bare Ru(0001), reaction Hf(NMe2)4 → C8H23HfN4* + H* (by C-H scission; Hf(NMe2)4 = tetrakis(dimethylamido)hafnium) at a full inhibitor layer of 1,2-ethanedithiol (bound by ethanedithiol → C2H5S2* + ½ H2; 3.2 per nm²), less one molecule per cell,, 1.57 nm² cell; r²SCAN+rVV10; Bader charge of the reacting Ru atom at the transition state: 0.05 e; Bader charge of the reacting C atom at the transition state: 0.22 e; Bader charge of the reacting H atom at the transition state: -0.03 e